MoO₆Sr₂W (space group C2/m) by r²SCAN => V/N 13 Å³/atom
Hf₂SeTe₅Zr (space group P3m1) by r2SCAN+D3(BJ) => average DOS within approximately ±0.4 eV of the Fermi level 0.211 states/eV per atom
Y3PdNiCuAl3 (space group P3), neutral Y-on-Al antisite, 27-atom cell by r²SCAN => average outward relaxation of the first-neighbor shell around the defect 0.104 Å, displacement d_max of the most displaced host atom 0.164 Å
SnPt3S8 (space group P-3m1) by rVV10 => formation energy -0.5 eV/atom
Mo₃Si₄Ti₂ (space group P2₁/c), In-for-Si substitution (next to 4 Mo, 1 Si and 4 Ti), 1 in 16 by PBEsol => average DOS within approximately ±0.4 eV of the Fermi level 0.706 states/eV per atom
EuCdPb (space group P63mc) by PBEsol => a 4.977 Å, c lattice constant 7.714 Å, volumetric mass density 9.464 g/cm3, mean nearest-neighbor separation 3.056 Å, minimum atomic pair distance r_min 2.949 Å
Nb5Ru3 (space group P4/mmm) by MS-B86bl => computed E_gap 0.0 eV
Cu₂O₄PdPt (space group P2/m) by r²SCAN => average DOS within approximately ±0.4 eV of the Fermi level 0.755 states/eV per atom, mixing energy relative to PtCuO₂ and PdCuO₂ in the R-3m structure -2.744 meV/atom
GeC (space group P3m1), N substituting for C (site 4 of 5), 1 in 15 by r²SCAN => a 3.230 Å, c lattice constant 13.20 Å, average distance from the dopant site to its 4 nearest neighbors 2.013 Å, per-atom volume change ΔV/V_0 -0.080 %
MnAl2 (space group Cmcm) by PBEsol => total magnetization of the cell 19.67 Bohr magnetons, largest local magnetic moment (spin contribution) 1.808 Bohr magnetons
Cl₆Li₂RbY (space group R-3), neutral native Y interstitial, 40-atom cell by HSE06 => computed largest E_g near the Fermi energy 4.943 eV, computed electronic gap between occupied and empty levels 1.044 eV, total magnetization of the cell 1 Bohr magnetons, largest local magnetic moment (spin contribution) 0.228 Bohr magnetons
V2Ru (space group P-3m1) by PBEsol => c33 386.4 GPa, c44 139.0 GPa, ν_VRH 0.305, v_L (polycrystal) 6.896 km s⁻¹, v_t (polycrystal) 3.653 km s⁻¹, Debye characteristic temperature from elastic data 517.5 K